Formula, Method, Remark, Work of interfacial separation [J m-2]
Pnnm NiSb2(010) on Pna21 MgGeN2(010), r2SCAN+rVV10, this method failed a lab check: work of separation, 1.00
tetragonal Ba2OTe(001) covered by hexagonal Re(0001), r2SCAN+rVV10, this method failed a lab check: work of separation, 1.10